Simulation summary

At the PET-OMat-S (machine-learned potential) level, Al2PtPd (P4/mmm) shows a bulk modulus of 162 GPa.